Calculated properties

threefold-coordinated Si atom (C_3≡Si•) near the interface of SiO₂ on polar 4H-SiC faces, 0.8 Å into the 4H-SiC from interface 1, the Si face, (0001), of 4H-SiC against SiO2, total charge 0, reaction: Si• + HF → Si-F + H / LC-ωPBE (remark: one path at one site in one model; not checked against measurements) / total-energy change from separated reactants to separated products -0.06 eV
unsaturated Ge bond with Ge_2Si back-bonds near the SiO₂/Si₀.₂₅Ge₀.₇₅(001) interface, Si₀.₂₅Ge₀.₇₅ being strain-free, 0.5 Å into the Si0.25Ge0.75 from interface 2, total charge 0, reaction: Ge• + HCl → Ge-Cl + H / HISS (remark: one path at one site in one model; an end point may not be fully relaxed; not checked against measurements) / total-energy change from separated reactants to separated products 1.17 eV
As dangling bond (backed by one Al, one Ga and one In) near the interface of Al₂O₃ on As-terminated In₀.₅Ga₀.₅As(001), 1.1 Å into the In0.5Ga0.5As from interface 1, the upper As-terminated (001) face of In0.5Ga0.5As against Al2O3, total charge 0, reaction: As• + H2 → As-H + H / RPBE (remark: one path at one site in one model; not checked against measurements) / total-energy change from separated reactants to separated products 2.02 eV
Si_2O≡Si dangling bond near the Si(001)/HfO₂ interface, 0.4 Å into the Si from interface 1, the upper (001) face of Si against HfO2, total charge 0, reaction: Si• + HF → Si-F + H / r2SCAN (remark: one path at one site in one model; an end point may not be fully relaxed; not checked against measurements) / total-energy change from separated reactants to separated products -0.24 eV
SiO₂ on pseudomorphic Si₀.₇₅Ge₀.₂₅(001) with the in-plane lattice constant of Si, Si dangling bond (backed by two Si and one Ge, a centre of the Pb family) near the interface, 0.9 Å into the Si0.75Ge0.25 from interface 1, total charge 0, reaction: Si• + HF → Si-F + H / HSE06 (remark: one path at one site in one model; not checked against measurements) / total-energy change from separated reactants to separated products 0.33 eV
an N dangling bond (backed by two Si) near the interface of Si3N4 on the polar faces of GaN, 3.3 Å into the amorphous Si3N4 from interface 2, the N face, (000-1), of GaN against Si3N4, total charge 0, reaction: N• + H2 → N-H + H / HSE06 (remark: one path at one site in one model; not checked against measurements) / total-energy change from separated reactants to separated products 0.11 eV
a Si dangling bond (backed by one Ge, one O and one Si) near the interface of HfO2/SiO2 on Si0.5Ge0.5(001) strained to Si, 0.4 Å into the Si0.5Ge0.5 from interface 4, the lower (001) face of Si0.5Ge0.5 against SiO2, total charge 0, reaction: Si• + H2 → Si-H + H / r2SCAN (remark: one path at one site in one model; the same calculation in HSE06 missed its lab check) / total-energy change from separated reactants to separated products 1.02 eV
a Si dangling bond (backed by two Si and one O) near the interface of SiO2 on Si(001), 1.2 Å into the Si from interface 1, total charge 0, reaction: Si• + H2 → Si-H + H / r²SCAN+rVV10 (remark: one path at one site in one model; the same calculation in HSE06 missed its lab check) / total-energy change from separated reactants to separated products 1.00 eV
N DB with two Ga back bonds and one Al back bond near the Si₃N₄/Al₀.₂₅Ga₀.₇₅N interfaces on the polar faces, 0.8 Å into the Al0.25Ga0.75N from interface 2, the N face, (000-1), of Al0.25Ga0.75N against Si3N4, total charge 0, reaction: N• + H2 → N-H + H / r2SCAN (remark: one path at one site in one model; not checked against measurements) / total-energy change from separated reactants to separated products -0.14 eV
Ge_2O≡Ge dangling bond near the Ge(001)/HfO₂ interface, 0.4 Å into the Ge from interface 2, the lower (001) face of Ge against HfO2, total charge 0, reaction: Ge-H + HF → Ge-F + H2 / r²SCAN+rVV10 (remark: one path at one site in one model; an end point may not be fully relaxed; may include a change elsewhere in the stack; not checked against measurements) / total-energy change from separated reactants to separated products -0.20 eV
Si4O5N2 on Si(001), Si dangling bond (backed by three Si, a centre of the Pb family) near the interface, 0.9 Å into the Si from interface 1, total charge 0, reaction: Si• + HF → Si-F + H / r2SCAN (remark: one path at one site in one model; not checked against measurements) / total-energy change from separated reactants to separated products 0.72 eV
a Si dangling bond (backed by three Si) near the interface of HfO2/SiO2 on Si(001), 0.6 Å into the Si from interface 4, the lower (001) face of Si against SiO2, total charge 0, reaction: Si• + H2 → Si-H + H / HSE06 (remark: one path at one site in one model; an end point may not be fully relaxed; this method missed its lab check) / total-energy change from separated reactants to separated products 1.23 eV